DFT results

| Compound | Symmetry | System | Theory | Remark | Result |
|---|---|---|---|---|---|
| orthorhombic HfSi2(010)/rock-salt MgO(100) junction, lattice match 2 | - | - | r²SCAN+rVV10 | - | shortest distance across 1.92 Å; interface dipole 2.11 eV |
| tetragonal SnO2(100) on trigonal HfS2(0001), lattice match 2 | - | - | r²SCAN+rVV10 with HSE06 band edges | - | valence offset (film less substrate) -2.26 eV; conduction offset (film less substrate) -1.25 eV |
| TaN(11-20) (P-62m)/monoclinic Ga2O3(100) | - | - | r²SCAN+rVV10 with HSE06 band edges | this method failed a lab check: a barrier's change between two metals on one substrate | electron barrier 1.11 eV; hole barrier 3.06 eV |
| P42/mnm IrO2(100) on Cmcm Sr2Ta2O7(010) | - | - | r²SCAN+rVV10 with HSE06 band edges | this method failed a lab check: a barrier's change between two metals on one substrate | electron barrier 1.73 eV; hole barrier 2.63 eV |
| TiInCuTe3 | P2_1/m | - | r2SCAN meta-GGA | - | density 6.25 g/cm³; cohesive energy 3.46 eV/atom; states at Fermi level 0.10 per eV per atom |
| hexagonal WS2(0001) on cubic AlAs(110) | - | - | r²SCAN+rVV10 with HSE06 band edges | - | valence offset (film less substrate) 0.222 eV; conduction offset (film less substrate) -0.254 eV |
| I4/mmm In(001) on Fm-3m CdO(100) | - | - | r²SCAN+rVV10 | this method failed a lab check: work of separation | work of separation 0.993 J/m² |
| L21 Co2MnSn(100)/cubic CaSe(100) | - | - | r²SCAN+rVV10 with HSE06 band edges | this method failed a lab check: a barrier's change between two metals on one substrate | electron barrier 0.699 eV; hole barrier 2.15 eV |
| cubic ZnSe(100) on defect chalcopyrite ZnAl2Se4(100) | - | - | r²SCAN+rVV10 with HSE06 band edges | - | valence offset (film less substrate) 0.450 eV; conduction offset (film less substrate) -0.437 eV |
| vertical ZrSe2/MoTe2 heterostructure of monolayers | - | - | r²SCAN+rVV10 with HSE06 band edges | this method failed a lab check: barrier for holes | hole barrier from the lower sheet into the upper 0.768 eV |
| rhombohedral YOF(01-12) on tetragonal SrTiN2(001), lattice match 2 | - | - | r²SCAN+rVV10 with HSE06 band edges | - | valence offset (film less substrate) -3.93 eV; conduction offset (film less substrate) 0.815 eV |
| hexagonal PtSn(10-10)/4H SiC(11-20) junction | - | - | r²SCAN+rVV10 | this method failed a lab check: work of separation | work of separation 1.91 J/m² |
| Fe3Mn4B4 | P-4m2 | - | r2SCAN meta-GGA | - | density 7.01 g/cm³; energy above competing phases 37 meV/atom; cohesive energy 5.00 eV/atom; states at Fermi level 0.43 per eV per atom |
| YCo2B2 | I4/mmm | partner: Cu(001) | r2SCAN meta-GGA | - | work of adhesion to Cu(001) by r2SCAN 3.07 J/m²; wetting ratio with Cu(001) by r2SCAN 0.88 |
| Pnma GdAlO3(001) on R3c BiAlO3(11-20) | - | - | r²SCAN+rVV10 | - | shortest distance across 1.87 Å |
| cubic NaBr(100)/cubic Ge(100) junction | - | - | r²SCAN+rVV10 | - | work of separation 0.363 J/m²; shortest distance across 3.08 Å; interface dipole -1.03 eV |